Computed values

crystal; space group; method; result
PdCo2CsCl8; R-3; r2SCAN+U+rVV10 shifted to the HSE06 gap; "long-wavelength index of refraction 2.12; high-frequency dielectric constant 4.48; real part of the complex refractive index at 589 nm 2.19; optical anisotropy Δn in the long-wavelength limit 0.122; refractive-index anisotropy at 589 nm 0.379; direct absorption onset at α = 1 μm⁻¹ 1.48 eV"
Ni3PS; P21/m; DFT-r2SCAN; "principal EFG component V_zz at the P site 1.94 ×10²¹ V/m²; electric field gradient asymmetry η at the phosphorus nucleus 0.24; principal EFG component V_zz at the S site 1.65 ×10²¹ V/m²; electric field gradient asymmetry η at the sulfur nucleus 0.86; magnitude of e²qQ/h at the S site 2.76 MHz; S NQR frequency ν_NQR (highest line) 1.54 MHz"